First-principles data

At the LDA level, RbKZn2P2 [P-3m1] (remark: doubtful: it includes the strain energy of another functional's geometry) shows an E_form of -0.4 eV per atom. At the rMS-RPBEl level, the Sr-Ag-Al-Ga compound SrAgAl3Ga3 [No. 99] shows an E_form of -0.2 eV per atom. According to PET-OMat-S (machine-learned potential), a freestanding sheet of NbWS2Te2 [No. 8] (1-layer slab) (remark: doubtful: it includes the strain energy of another functional's geometry) has an E_form of -0.6 eV per atom. According to PBEsol, Sn4S2OSe3Te2 [Pm] (remark: doubtful: it includes the strain energy of another functional's geometry) has an E_form of -0.3 eV per atom.